Compound & Symmetry & Case & Method & Remark & Result \\
\hline
AgS$_2$ & No. 205 & Vac$_{S}^{0}$, 24-atom host supercell & HSE03 & - & N(E) within ~0.4 eV of E$_F$ 0.409 states/eV per atom \\
CdO & - & slab cut parallel to the (10$\bar{1}$0) plane, approximately 13 Å thick & HSE06 hybrid DFT & - & calculated bandgap energy 1.29 eV \\
AgAu$_2$Pd$_9$ & No. 123 & Vac$_{Pd}^{0}$ (site 4 of 4), 24-atom simulation cell, with respect to the elemental phases & PET-OMat-S (machine-learned potential) & - & E$_{form}$ 1.09 eV \\
Ag$_2$Au$_5$Pd$_2$(001) surface & No. 12 & film 8.1 angstroms in thickness & SCAN+rVV10 & doubtful & N(E) within ~0.2 eV of E$_F$ 0.258 states/eV per atom \\
V2Pd & P4/nmm & (100) surface, 5.9 Å film & PET-OMat-S (machine-learned potential) & - & γ$_{surf}$ 2.24 J/m^2 \\
Ba2CuGe3 & Fmmm & - & DFT (PBEsol) & - & N(E) within ~0.4 eV of E$_F$ 0.383 states/eV per atom \\
C$_4$NNb$_5$ & No. 166 & S$_{N}$, substitution level 1/4 & r2SCAN+D3(BJ) & - & N(E) within ~0.4 eV of E$_F$ 0.357 states/eV per atom \\
UB2 & P6/mmm & (10-11) surface, 11.0 Å film & r2SCAN+D4+SOC & - & γ$_{surf}$ 2.97 J/m^2 \\
AgAlO2 & P63/mmc & Re substituting for Al, 1 in 8 & r2SCAN meta-GGA & doubtful & substitution energy E$_{sub}$ 6.74 eV \\
YRu4Sn6 & I-42m & Bi substituting for Sn (site 1 of 2), 1 in 18 & MS-B86bl & - & N(E) within ~0.4 eV of E$_F$ 0.526 states/eV per atom \\
Mn2PtNi9 & P-3m1 & - & DFT (PBEsol) & without LO-TO splitting & top zone-centre optical mode 292 1/cm \\
F$_8$MgSb$_2$ & No. 12 & two-dimensional (2D) nanosheet, 2-layer & SCAN+rVV10 & - & EA 1.64 eV \\
thortveitite-type Sc2Ge2O7 & C2/m & Ru substituting for Ge, 1 in 6 & DFT (PBEsol) & - & substitution energy E$_{sub}$ 4.10 eV \\
PSi$_2$Te$_3$Y$_6$ & No. 12 & Vac$_{Te}^{0}$ (site 1 of 2), 36-atom host supercell & r2SCAN meta-GGA & - & average outward displacement of the defect's nearest neighbors -0.010 Å; maximum host-atom displacement 0.035 Å \\
Mo$_3$Se$_4$Te$_4$W & - & two-dimensional (2D) nanosheet & DFT (PBEsol) & doubtful & EA 4.09 eV \\
AsIn$_2$Sb(110) surface & No. 26 & film 15.4 angstroms in thickness & TM & doubtful: it includes the strain energy of another functional's geometry & γ$_{surf}$ 0.44 J/m^2 \\
MoS$_3$SeV & - & I$_{S}$ (site 2 of 3) in a sheet, 5.56% I substitution & r2SCAN+SOC & - & N(E) within ~0.4 eV of E$_F$ 0.457 states/eV per atom \\
La2Cs2SeSTe2 & #6 & - & DFT (PBEsol) & - & formation energy referenced to the R3m phases of LaCsSeTe and LaCsSTe 1.457 meV atom⁻¹ \\
Sc5Sb4Se & Immm & neutral Sb interstitial, 30-atom cell & DFT-LDA & - & N(E) within ~0.4 eV of E$_F$ 0.327 states/eV per atom \\
ordered In0.5Al0.5Bi(110) surface & #122 & 4.6 Å thick film & r2SCAN meta-GGA & - & EA 3.61 eV \\
Nb$_2$S$_{11}$SeTa$_2$ & No. 6 & - & DFT-LDA & doubtful: it includes the strain energy of another functional's geometry & ΔH$_f$ -1.01 eV atom⁻¹ \\
Ta4Nb4CN3 & P3m1 & Sb substituting for Ta (site 2 of 4), 1 in 16 & r2SCAN meta-GGA & - & unit-cell parameter a 3.107 Å; lattice parameter c 19.80 Å; mean dopant-site bond length (CN = 3) 2.721 Å; relative variation of the volume per atom 1.186 % \\
C$_2$N$_2$TaTi$_3$ & No. 166 & - & r2SCAN meta-GGA & - & unit-cell parameter a 3.057 Å; lattice parameter c 29.89 Å \\
CrAl3 & - & (0001) film, about 9 Å thick, with Ga for the outermost Al & PBEsol+DMFT & - & long-time d-shell moment in the paramagnet (maximum over sites) 3.205 μ_B; maximum short-time (τ = 0) d-shell moment 3.506 μ_B \\
Au$_2$Ga$_2$Zn(0001) surface & No. 164 & film 5.3 angstroms in thickness & r2SCAN meta-GGA & - & γ$_{surf}$ 0.56 J/m^2 \\
Cs$_2$Hg$_3$S$_8$Sn$_2$ & No. 2 & - & optB88-vdW & - & ΔH$_f$ -0.66 eV atom⁻¹ \\
Hf$_3$Se$_3$Te$_5$Zr & No. 156 & I$_{Te}$ (site 1 of 5), substitution level 1/20 & MS0 & - & N(E) within ~0.4 eV of E$_F$ 0.254 states/eV per atom \\
BeC$_2$MgN$_4$ & No. 21 & - & DFT (PBEsol) & - & mean atomic volume 11.6 A^3/atom \\
NiRh$_3$Ru$_4$(11$\bar{2}$0) surface & No. 187 & film 4.0 angstroms in thickness & r2SCAN+rVV10 & - & vacuum work function 4.51 eV \\
NiScY$_2$Zn$_2$ & No. 10 & - & r2SCAN meta-GGA & - & bulk modulus K 76 GPa \\
AgCu$_3$Ni(11$\bar{2}$0) surface & No. 160 & film 3.9 angstroms in thickness & EAM (force field) & - & γ$_{surf}$ 1.54 J/m^2 \\
CN$_2$Zn(110) surface & No. 122 & film 9.3 angstroms in thickness & r2SCAN+D3(BJ) & - & EA 2.72 eV \\